Simulation summary

crystal & system & theory & remark & result \\
\hline
clean Si(001)-2×1 & band of the rock of BH2 bonded to Si and Sn (one mode per cell) at the reacting site after the step BH3(g) → BH2* + H* (at the two atoms of one dimer (bare Si and bare Sn)), 2.4 nm² cell & DFT-PBEsol & not checked against measurements; the product may have lower forms; rough, from few k-points & infrared intensity (per cell, summed over both in-plane directions) 28 km/mol \\
α-cristobalite SiO2(101) with 2.4 OSiMe3 and 2.4 OH per nm² & band of the rock of CH3 bonded to Si (mixed with the Si-C stretch of CH3 bonded to Si; the 3rd highest in wavenumber of 3 such; one mode per cell) at the reacting site before the step O-H* + HfCl4 → O-HfCl3* + HCl, 1.6 nm² cell & r2SCAN+rVV10 & not checked against measurements; one of several forms of this termination & infrared intensity (per cell, field normal to the surface) 0.2 km/mol \\
β-Si3N4(0001) with 6.0 NH2 and 6.0 NH per nm² & band of the scissor of NH2 bonded to Si (one mode per cell) at the reacting site before the step N-H* + SiCl4 → N-SiCl3* + HCl, 1.5 nm² cell & r2SCAN+rVV10 & not checked against measurements & infrared intensity (per cell, field normal to the surface) 30 km/mol \\